Calculations on a Zn-for-Cu substitution in Cu2MgSnTe4 (I-4, #82) (on the 2a site, fractional coordinates 0, 0, 0) with r²SCAN+rVV10 with HSE06 band edges yield an E(+/0) - E_VBM of 0.69 eV and an E_CBM - E(+/0) of 0.02 eV.
Calculations on a Ge vacancy in Ba2Ge (Pnma, #62) with DD-RSH-CAM (remark: further charges may be stable) yield an E(2+/+) - E_VBM of 0.18 eV, an E_CBM - E(2+/+) of 0.01 eV, an E(+/0) - E_VBM of 0.19 eV and an E_CBM - E(+/0) of 0.00 eV.
Calculations on a Mo-for-vanadium substitution in yttrium vanadate (Cmcm, #63) with DD-RSH-CAM (remark: further charges may be stable) yield an E(+/0) - E_VBM of 5.10 eV, an E_CBM - E(+/0) of 1.70 eV, an E(0/-) - E_VBM of 6.34 eV and an E_CBM - E(0/-) of 0.47 eV.
Calculations on a Pr-for-Zn substitution in Zn2SnSiN4 (Pmn2_1, #31) with r²SCAN with HSE06 band edges (remark: 4f levels left out) yield an E(+/0) - E_VBM of 2.52 eV and an E_CBM - E(+/0) of 0.03 eV.
With r²SCAN with HSE06 band edges, we obtain for a C-for-O substitution in tetragonal strontium molybdate(VI) (remark: further charges may be stable) an E(+/0) - E_VBM of 3.20 eV, an E_CBM - E(+/0) of 2.04 eV, an E(0/-) - E_VBM of 3.72 eV, an E_CBM - E(0/-) of 1.53 eV, an E(-/2-) - E_VBM of 4.24 eV and an E_CBM - E(-/2-) of 1.01 eV.
Calculations on Mg vacancy in LiMg2RuH7 (P63/mmc) with r²SCAN with HSE06 band edges (remark: further charges may be stable) yield an E(0/2-) - E_VBM of 2.87 eV and an E_CBM - E(0/2-) of 1.67 eV.
Calculations on Sb on Te's site in BeTe (F-43m) with HSE (remark: further charges may be stable) yield an E(0/-) - E_VBM of 0.58 eV and an E_CBM - E(0/-) of 2.11 eV.
Calculations on an O vacancy in strontium orthogermanate (Fddd, #70) with HSE (remark: further charges may be stable) yield an E(2+/0) - E_VBM of 2.58 eV and an E_CBM - E(2+/0) of 2.65 eV.